{"formula": "clean rutile TiO2 (110) surface", "case": "ordered monolayer of the thiol C12H23F3S (R-SH → RS* + H*, R = 12,12,12-trifluorododecyl, H* on a surface anion)", "xc": "BEEF-vdW on rev-vdW-DF2 geometries", "remark": "this kind of calculation missed its lab check; sensitive to the slab's thickness; at one density or more, not every molecule is bonded to the surface; at one density or more, protons moved, so the layer isn't quite the equation's product", "optimal packing density among 2.61, 3.49 and 3.92 (lowest energy per molecule) [molecules/nm²]": 2.61}
{"formula": "bare GaN(10-10)", "case": "ordered monolayer of the phosphonic acid C11H25O4P (R-PO(OH)2 → RPO3H* + H*, R = 11-hydroxyundecyl, H* on a surface anion)", "xc": "optB88-vdW on rev-vdW-DF2 geometries", "remark": "this kind of calculation missed its lab check; at one density or more, protons moved, so the layer isn't quite the equation's product", "optimal packing density among 2.43, 3.04 and 4.06 (lowest energy per molecule) [molecules/nm²]": 3.04}
{"formula": "pristine Ir(111)", "case": "ordered monolayer of the amine C18H39N (R-NH2 → RNH2*, R = octadecyl)", "xc": "rev-vdW-DF2", "remark": "this kind of calculation missed its lab check", "optimal packing density among 3.93, 4.49 and 5.24 (lowest energy per molecule) [molecules/nm²]": 3.93}
{"formula": "pristine (-111) facet of monoclinic-phase HfO2", "case": "ordered monolayer of the phosphonic acid C7H9O3P (R-PO(OH)2 → RPO3H* + H*, R = benzyl, H* on a surface anion)", "xc": "r2SCAN+rVV10 on rev-vdW-DF2 geometries", "remark": "this kind of calculation missed its lab check; at one density or more, a proton has passed between the heads, so the equation gives their average form; at one density or more, protons moved, so the layer isn't quite the equation's product", "more stable of the coverages 2.29 and 4.58 by energy per molecule [molecules/nm²]": 2.29}
{"formula": "pristine Mo(110)", "case": "ordered monolayer of the thiol C6HF5S (R-SH → RS* + ½ H2, R = pentafluorophenyl)", "xc": "BEEF-vdW on rev-vdW-DF2 geometries", "remark": "this kind of calculation missed its lab check; at one density or more, a packing with broken molecules is lower, so the layer may not last", "optimal packing density among 2.86, 3.58 and 4.09 (lowest energy per molecule) [molecules/nm²]": 3.58}
{"formula": "hexagonal 4H-SiC(0001) with one OH per top-layer Si", "case": "ordered monolayer of the silanetriol C6H7F9O3Si (O-H* + R-Si(OH)3 → O-Si(OH)2R* + H2O, R = 1H,1H,2H,2H-perfluorohexyl)", "xc": "optB88-vdW on rev-vdW-DF2 geometries", "remark": "this kind of calculation missed its lab check; on the hexagonally stacked one of this polytype's two terraces; the silanes aren't cross-linked", "optimal packing density among 2.44, 3.05 and 3.49 (lowest energy per molecule) [molecules/nm²]": 3.05}
{"formula": "clean rutile SnO2 (110) surface", "case": "ordered monolayer of the sulfonic acid C12H26O3S (R-SO3H → RSO3* + H*, R = dodecyl, H* on a surface anion)", "xc": "BEEF-vdW on rev-vdW-DF2 geometries", "remark": "this kind of calculation missed its lab check; sensitive to the slab's thickness; at one density or more, not every molecule is bonded to the surface", "optimal packing density among 2.33, 3.11 and 4.66 (lowest energy per molecule) [molecules/nm²]": 2.33}
{"formula": "bare wurtzite ZnO(10-10)", "case": "ordered monolayer of the alcohol C8H18O (R-OH → RO* + H*, R = octyl, H* on a surface anion)", "xc": "r2SCAN+rVV10 on rev-vdW-DF2 geometries", "remark": "this kind of calculation missed its lab check; at one density or more, protons moved, so the layer isn't quite the equation's product", "optimal packing density among 2.98, 3.98 and 4.47 (lowest energy per molecule) [molecules/nm²]": 2.98}
{"formula": "pristine Pt(111)", "case": "ordered monolayer of the phosphonic acid C11H25O3P (R-PO(OH)2 → RPO3H* + ½ H2, R = undecyl)", "xc": "BEEF-vdW on rev-vdW-DF2 geometries", "remark": "this kind of calculation missed its lab check; at one density or more, includes a rearrangement of the surface", "optimal packing density among 3.75, 4.28 and 5 (lowest energy per molecule) [molecules/nm²]": 4.28}